Computed values

BaCaZnBi₂(100) slab (Cmc2₁, No. 36), 9.5 Å film
functional: r2SCAN
ionization energy: 3.6 eV

Cs2NaVO4 (P21/m), (010) surface, 6.1 Å film
functional: r²SCAN+D3(BJ)
ionization energy: 4.9 eV